DFT results

* m-HfO₂, Hᵢ-Nᵢ complex, charge +2, atom: N with 1 H at 1.03 Å, 2 O at 1.44 to 1.45 Å and 3 Hf at 2.45 to 2.93 Å, part of the defect: r2SCAN ΔSCF (remark: such values missed their lab check) N 1s core-level binding energy shift relative to substitutional N on the O site in charge state -1 7.83 eV, initial-state N 1s binding-energy shift with respect to the N_O defect with charge -1 6.97 eV, final-state screening term in ΔEB(N 1s) relative to N_O(q = -1) 0.86 eV
* Si(100)-(2×1), with one Cl on each dimer atom, N atom (in C4H12N2Sn; bonded to 2 C and Sn; N-C 1.45 Å, N-Sn 2.02 Å) of reacted Sn(NMe2)4 (split into C4H12Cl2N2Sn (with Cl2 from the slab, with no bond to the surface) and 2 × C2H6N (on Si)), coverage 0.85 per nm²: r2SCAN ΔSCF on r2SCAN+rVV10 geometries (remark: not checked against measurements; other products may be lower) N 1s core-level shift relative to N bonded to 2 C and Sn in gas-phase Sn(NMe2)4 -0.03 eV, ΔBE_initial(N 1s) vs. N bonded to 2 C and Sn in Sn(NMe2)4(g) 1.10 eV, final-state (screening) part of the N 1s shift (relative to N bonded to 2 C and Sn in gaseous Sn(NMe2)4) -1.13 eV
* α-cristobalite SiO2(101) with 4.9 single silanols per nm², N atom (in C6H19HfN4; bonded to 2 H and N, and to Si of the surface) of the adsorbed product of the step O-Hf(NEtMe)3* + N2H4 → O-Hf(NEtMe)2(NHNH2)* + HNEtMe (earlier: Hf(NEtMe)4 binds at O-H and loses NEtMe as HNEtMe), coverage 0.61 per nm²: r2SCAN ΔSCF on r2SCAN+rVV10 geometries (remark: not checked against measurements; the product may have lower forms) N 1s core-level shift with respect to N bound to 2 H and another N in gaseous N₂H₄ 0.62 eV, N 1s BE shift due to initial-state effects (ref. N bound to 2 H and N in N₂H₄ vapour) 2.33 eV, ΔBE_final-state(N 1s) vs. N bonded to 2 H and N in N₂H₄(g) -1.71 eV
* wurtzite ZnO (space group P63mc), Ga on Zn's site next to N on O's site, charge 0, atom: N with 1 Ga at 1.84 Å and 3 Zn at 1.94 to 1.95 Å, part of the defect: HSE06 ΔSCF on r2SCAN geometries (remark: such values missed their lab check) N 1s core-level binding energy shift relative to substitutional N on the O site in charge state -1 1.11 eV